Computed values

At the r2SCAN level, MgCdZnSe2S in C2, #5 shows a hole mass (harmonic mean over directions) of 0.426 m_e, a highest zone-centre vibration of the computed cell of 341.8 cm⁻¹ and an energy of mixing from MgCdZnS3 and MgCdZnSe3 in the Imm2 structure of 7.167 meV/atom.